missing O atom near the interface of a HfO₂ film on Ge(001), depth 0.4 Å into a-HfO₂ above interface 1, the upper Ge(001) face / DFT (r2SCAN) (remark: one site in one model; shallow levels aren't counted) / stable charge across the gap of Ge: 0.00 e